DFT results

KSbO3-type Ir3Bi3O11 | r2SCAN+DMFT at 600 K, paramagnetic | DMFT mass enhancement: 1.39 | max. local √⟨m_z²⟩ (DMFT): 1.39 Bohr magnetons | largest PM-state long-lived site magnetic moment along one axis calculated with DMFT: 0.31 Bohr magnetons | energy gap from paramagnetic DMFT: 0.0 eV
Nb3Sr2Li2O10 (No. 139) | PBEsol+DMFT at 600 K, paramagnetic | DMFT mass enhancement: 1.16 | γ_DMFT per f.u.: 12.3 mJ/(mol K²) | instantaneous local moment from dynamical mean-field theory: 1.424 Bohr magnetons | DMFT persistent local moment: 0.19 Bohr magnetons | energy gap from paramagnetic DMFT: 0.0 eV
HfW3N4 (Pm-3m) | PBEsol+DMFT at 600 K, paramagnetic | DMFT mass enhancement: 1.18 | γ_DMFT per f.u.: 11.9 mJ/(mol K²) | instantaneous local moment from dynamical mean-field theory: 1.64 Bohr magnetons | DMFT persistent local moment: 0.18 Bohr magnetons | energy gap from paramagnetic DMFT: 0.0 eV
Nb3Sr4O10 (No. 139) | PBEsol+DMFT at 600 K, paramagnetic | DMFT mass enhancement: 1.26 | γ_DMFT per f.u.: 15.3 mJ/(mol K²) | instantaneous local moment from dynamical mean-field theory: 1.495 Bohr magnetons | DMFT persistent local moment: 0.26 Bohr magnetons | energy gap from paramagnetic DMFT: 0.0 eV